Calculated properties

With DD-RSH-CAM, we obtain for P on S's site in 2H-MoS2 [P63/mmc] (remark: may be too deep; this method missed its lab check) a transition level above valence band (0/-1) of 0.15 eV.
With HSE06 on r2SCAN+rVV10 geometries, we obtain for tetragonal (P42/nmc) HfO2 with Al on 9.38% of the cation sites and V on 9.38% of the cation sites (stress-free, one quasi-random Hf26Al3V3O64 cell) (remark: not checked against measurements; the tetragonal cell is distorted, and is tetragonal only on average) a computed band gap (counting any defect levels) of 3.60 eV.
With HSE06 + transition-state theory with a kT/h prefactor, we obtain for oxygen vacancy (V_O) close to the interface between amorphous HfO2 and amorphous SiO2 (model 2) (2.6 Å into the amorphous HfO2 from interface 1, total charge 0, reaction: the O vacancy + H2 → 2 H on its cations) (remark: one path at one site in one model; the products have a lower arrangement; not checked against measurements) a log10 of the zero-point-corrected reverse rate per second (at 125 °C) of -18.3 and a log10 of the zero-point-corrected reverse rate per second (at 400 °C) of -5.3.
With ωB97M-V without VV10//ωB97X-D3(BJ), we obtain for gaseous Mg(NH2)(NHtBu) (name: amido(tert-butylamido)magnesium) a dipole moment of 0.46 D.
With harmonic transition-state theory on r2SCAN+rVV10//rev-vdW-DF2, we obtain for the reaction CH3* + O* → CH2* + OH* on Ir(100) (remark: the same calculation in rev-vdW-DF2 missed its lab check on barriers; a lower minimum lies just before the saddle) a log10 of the forward rate constant in s⁻¹ (200 °C, per site at unit coverages) of 5.2, a log10 of the forward rate constant in s⁻¹ (300 °C, per site at unit coverages) of 6.5 and a log10 of the forward rate constant in s⁻¹ (400 °C, per site at unit coverages) of 7.5.
With ωB97M-V/SMD//B3LYP-D4, we obtain for transition state 2 of the WO2(OH)-OWO2OH + HF2⁻ reaction in aqueous solution (W–O scission, cluster model of WO3) (6 further explicit waters, etchant at 1 mol/L, a path on which the metal first binds the new group; at this point: W-F forms and H transfer) a W-O Wiberg bond order (bond to the leaving group) of 0.79, an intrinsic atomic orbital charge on the central W of 2.10 e, an intrinsic atomic orbital charge on the leaving O of -0.82 e and a W-F Wiberg bond order (forming bond) of 0.05.
With r2SCAN-D4/SMD//B3LYP-D4, we obtain for the silicon nitride wet-etch step in which water, aided by H3PO4, cleaves the Si-N bond of the model cluster Si(NHSiH3)2F-NHSiH3 in aqueous solution (microsolvated by 3 extra waters, 1 mol/L etchant, associative route) (remark: this method missed its lab check; ωB97M-V's Si-N barriers are far below those from measured etch rates) a log10 of the Eyring rate per bond in s⁻¹ (25 °C, 1 mol/L of etchant) of 2.7.
Calculations on the bond-breaking step that turns adsorbed Hf(NH3)Cl2 into adsorbed Hf(NH3)Cl plus chlorine adatom on Hf/N-terminated HfN(100) with harmonic transition-state theory on r2SCAN+rVV10//rev-vdW-DF2 (remark: the same calculation in rev-vdW-DF2 missed its lab check on barriers) yield a log10 of the forward rate constant in s⁻¹ (200 °C) of 2.4, a log10 of the forward rate constant in s⁻¹ (300 °C) of 4.1 and a log10 of the forward rate constant in s⁻¹ (400 °C) of 5.4.
With BEEF-vdW on rescaled rev-vdW-DF2 geometries, we obtain for a substitutional Sc impurity at a lattice site 1.4 Å beneath the (100) surface of Mo (remark: the same calculation in rev-vdW-DF2 missed its lab check on pure metals) a substitution energy (Sc taken from solid Sc, Mo returned to solid Mo) of 0.20 eV and a segregation energy (from the like site 4.6 Å deep, negative if this site is favored) of -0.15 eV.
Calculations on a Ga atom (neighbours O at 1.87, 1.89 and 1.92 Å; H at 1.81 Å; nearest metal Ga at 2.62 Å; 1.58 Å from the defect) at an O vacancy holding one H (charge 0; as H on metal; the missing O was bonded to 2 Ga and 1 Zn; nearest metals Ga at 1.6 Å, Ga at 1.9 Å, Zn at 2.3 Å, Ga at 3.0 Å and Ga at 3.3 Å) in amorphous GaZnO_x (Ga/Zn = 5/1) with r2SCAN meta-GGA (remark: a learned potential made the glass; this form is never the stable one in HSE06) yield a net s spin on the atom (in its PAW sphere) of 0.028 electrons, a net p spin on the atom (in its PAW sphere) of 0.035 electrons and a net d spin on the atom (in its PAW sphere) of 0.020 electrons.
Calculations on AlH2(dmap) adsorbed on Ni(111) (dmap: 1-dimethylamino-2-propoxide) with RPBE//rev-vdW-DF2 (remark: the same calculation in rev-vdW-DF2 missed its lab check on binding energies; some starts fell apart, so it may be short-lived) yield a harmonic free energy of adsorption at 10 Pa (200 °C) of 0.63 eV, a harmonic free energy of adsorption at 10 Pa (300 °C) of 0.91 eV and a harmonic free energy of adsorption at 10 Pa (400 °C) of 1.19 eV.
Calculations on a Se atom (in HSe; bonded to H, and to 2 Zr of the surface) of reacted H2Se (split into HSe (on Zr) and H (on O)) on clean (-111)-oriented monoclinic ZrO2 surface (surface concentration Γ = 0.75 nm⁻²) with PBEsol ΔSCF on r2SCAN+rVV10 geometries (remark: its lab check passed, but had no case like this; its calibration, in a metal, may not carry over; other products may be lower) yield a core-level Se 3d5/2 binding energy (from the vacuum level of the adsorbate-free surface, calibrated to one measured line) of 59.10 eV.
Calculations on the reaction CH3CH2I* → CH2CH2I* + H* on Rh(111) precovered with 1.9 (MeCp) per nm² (1.57 nm² cell) with harmonic transition-state theory on r2SCAN+rVV10//rev-vdW-DF2 (remark: the same calculation in rev-vdW-DF2 missed its lab check on clean surfaces' barriers; any barrier to entering the layer is left out; only an estimate, as no saddle converged; the slab's lower magnetic state isn't used; may be too fast, as any rise to the separated fragments isn't counted; a reactant or product has no intact minimum; further bonds break past the saddle) yield a log10 of the reaction probability per collision from the gas (300 °C, if the layer doesn't block it) of 0.0.
Calculations on one Br atom on free-standing monolayer h-BN with a single B vacancy whose 3 rim atoms are replaced by O (where it lands) with r2SCAN+rVV10 (remark: within the noise) yield a harmonic wavenumber of the guest with the sheet held still (highest mode) of 94 cm-1, a harmonic wavenumber of the guest with the sheet held still (2nd highest mode) of 34 cm-1 and a harmonic wavenumber of the guest with the sheet held still (3rd highest mode) of 30 cm-1.
With HSE06 hybrid DFT, we obtain for the K interstitial paired with C replacing O in low quartz (SiO2) (charge +1, spin 1, about C1 symmetry, nucleus: Si with 3 O at 1.59 to 1.63 Å and 1 C at 1.82 Å, 1.82 Å from the atom with the most spin) a net spin on the atom (in its Voronoi cell) of 0.035 electrons, a net s spin on the atom (in its PAW sphere) of -0.007 electrons, a net p spin on the atom (in its PAW sphere) of -0.006 electrons and a net d spin on the atom (in its PAW sphere) of 0.016 electrons.
With r2SCAN meta-GGA, we obtain for Cu on Al's site in InAl3P4 [P-43m] (an ordered alloy) (remark: the spin is unsure) a unpaired electrons (charge 0) of 2, a unpaired electrons (charge -1) of 1, a unpaired electrons (charge -2) of 0.0 and a local moment on the Cu atom (charge 0, in its PAW sphere) of 0.39 μB.
Calculations on an In atom (bonded to 6 O at 2.14 to 2.30 Å) in amorphous InZnO_x (In/Zn = 1/2) (pristine, quenched model 3) with LAK on r2SCAN geometries (remark: such values missed their lab check, which had only other elements; a learned potential made the glass) yield a quadrupole coupling C_Q of ¹¹⁵In of 213 MHz.
Calculations on the etch step *TiF2 + *O + HF(g) + H2O(g) → *TiF2-F + *O-H + H2O(g), where F is shared with Ti (HF splitting its H-F bond over TiF2 and O, with H2O as the proton's relay) on fluorinated anatase TiO2(101), with 5.2 terminal F and 5.2 bridging F per nm² (1.16 nm^2 surface supercell) with r2SCAN+rVV10 (remark: the saddle covers only a later part of the step) yield a Bader charge of the reacting Ti atom at the transition state of 2.43 e and a Bader charge of the reacting F atom at the transition state of -0.69 e.
Calculations on atomic H adsorbed on Al-terminated θ-CuAl2(001) precovered with 2.2 dmap per nm² (1.83 nm² cell, dmap: 1-dimethylamino-2-propoxide) with optB88-vdW//rev-vdW-DF2 (remark: the same calculation in rev-vdW-DF2 missed its lab check on clean surfaces; the surface itself rearranges) yield a formation energy (against H2(g)) of -0.37 eV.
Calculations on interstitial Ar in cubic BAs [F-43m] with DD-RSH-CAM (remark: the carriers may be the host's own; a lower state may be missing; this method missed its lab check) yield a highest stable charge of 1 e and a lowest stable charge of 0.00 e.
Calculations on the mean line of the regular Ta atoms inside the electrode in a stack of a-Al2O3 between two TaN(001) contacts with PBEsol on r2SCAN geometries (remark: one small model of the interface; the stack has a lower, rebuilt form) yield a standard deviation over atoms of the initial-state Ta 4f shift of 0.25 eV.
Calculations on interstitial Ir in amorphous Ta2O5 (average of the lowest-energy sites of the cells) with r2SCAN meta-GGA (remark: not checked against measurements; a learned potential made the glass) yield a transition level above valence band (+3/+2) of 1.94 eV, a transition level above valence band (+2/+1) of 1.95 eV and a transition level above valence band (+1/-1) of 2.65 eV.
With B3LYP-D4/C-PCM, we obtain for the aqueous cleavage of the Si-H bond of SiH(SiH3)F-H (a cluster model of silicon) by F⁻ (3 further explicit waters, etchant at 1 mol/L, associative path) (remark: this method missed its lab check) a Gibbs energy rise at 25 °C (between the two points that set ωB97M-V's barrier) of 86.4 kJ/mol.
Calculations on Al(CH2CHCH2)(CH3)2 adsorbate on NiAl(100), Al-terminated with optB88-vdW//rev-vdW-DF2 (remark: the same calculation in rev-vdW-DF2 missed its lab check on binding energies) yield a harmonic free energy of adsorption at 10 Pa (200 °C) of -1.28 eV, a harmonic free energy of adsorption at 10 Pa (300 °C) of -0.97 eV and a harmonic free energy of adsorption at 10 Pa (400 °C) of -0.66 eV.